Compound	Space group	Case	experimental value	Method	Remark	Result
Ba3ZrSn2O9	P4/mmm	-	-	PBE	doubtful: it includes the strain energy of another functional's geometry	ΔEf -2.46 eV per atom
Na2NbO4Zn	P-6m2	-	-	PW91	-	V/N 14.4 Å^3/atom
CHfSiV	R3m	-	-	SevenNet-l3i5 (machine-learned potential)	doubtful: it relaxed to a cell whose proportions differ from the given one's by over 8%	lowest optical-branch frequency at the BZ center (negative for an imaginary mode) 165.4 1/cm
CdZn4O5	I-4m2	on the lattice of MgZn4O5	-	AM05	doubtful	hole effective mass (harmonic mean over directions) 0.337 m₀
As3Ga2In4P3	Cm	biaxially strained by -1.5% in the (001) plane	-	PET-MAD-S 1.6 (machine-learned potential)	-	total energy per atom referenced to zero strain 4.649 meV atom⁻¹; average in-plane normal stress (+ tensile, − compressive) -2.016 GPa
Hg2ZnTe3	C2	-0.5% uniaxial strain along [100]	-	PET-OMat-S+D3(BJ) (machine-learned potential)	-	total energy per atom referenced to zero strain 0.113 meV atom⁻¹; uniaxial stress (tension positive) -0.242 GPa
GeNi3Pd3Si2	P-6	biaxially strained by -1% in the (0001) plane	-	PBEsol	-	cell parameter a 6.088 angstrom; c-axis length 3.519 angstrom; crystallographic density Dx 9.175 g/cm3; average nearest-neighbour interatomic distance 2.361 angstrom; smallest first-neighbour distance of nickel 2.322 angstrom; longest Ni bond length in the first coordination shell 2.334 angstrom
CrF6Nb	I4/mmm	-	-	PBE	doubtful: the gap is so narrow that the bands may be inverted	electron effective mass m* 1.88 m₀
Ge5N8Si	Pm	[001] axis strained by +1.5%, remaining dimensions unchanged	-	mBJ	doubtful	hole effective mass (harmonic mean over directions) 4.956 m₀
alpha-cristobalite SiO2	P41212	-	-	MACE-MPA-0 (machine-learned potential)	-	total energy with respect to the anatase phase -265.5 meV atom⁻¹
Al2GaIn3Se6	-	nanosheet, biaxial strain ε∥ = +1.5%	-	PBEsol+D3(BJ)	doubtful	conduction band minimum below the vacuum level 4.32 eV
Br3CsPb	Amm2	-	-	LDA	-	electron effective mass m* 0.21 m₀
PbSi4C4Sn	P3m1	-	-	PBEsol	-	DOS near EF (about ±0.2 eV) 0.185 states/eV per atom
ClNPt2	P-4m2	biaxially strained by -0.8% in the (001) plane	-	PBEsol	without LO-TO splitting	highest optical phonon frequency at Γ 742 1/cm
HgBr	I4/mmm	-	formation enthalpy = -206.9 kJ/mol for Hg2Br2, or -0.5361 eV/atom (tetragonal)	r2SCAN+D3(BJ)	-	ΔEf -0.63 eV per atom
C2MgO6Rb2	R-3m	-	-	MACE-MPA-0 (machine-learned potential)	-	compression modulus 52 GPa